[r²SCAN] tetragonal Sc2ZrGa4 (I4/mmm): average net Bader charge per Sc atom = 1.40 e, average net Bader charge per Zr atom = 1.33 e, average net Bader charge per Ga atom = -1.03 e
[r²SCAN] CeEu2Si4 (Immm): principal component of the electric field gradient at the europium site = -2.05 ×10²¹ V/m², ηQ(Eu) = 0.42, magnitude of e²qQ/h at the Eu site = 44.8 MHz, highest Eu NQR frequency = 13.0 MHz
[r2SCAN shifted to the HSE06 gap] bandylite (Cu[B(OH)4]Cl): long-wavelength refractive index = 1.64, electronic dielectric constant = 2.69, RI at 589 nm = 1.66, birefringence Δn at long wavelengths = 0.080, birefringence Δn at 589 nm = 0.094, Vd = 42; vs measured: refractive index = 1.692 (bandylite, at 589 nm, single listed value)
[r²SCAN] Y2Mg3Ni2 (C2/m): Y 4d PDOS per atom integrated over occupied states = 2.4, Y 4d-band center vs. EF (occupied states) = -1.84 eV, Ni 3d PDOS per atom integrated over occupied states = 9.0, Ni 3d-band center vs. EF (occupied states) = -1.79 eV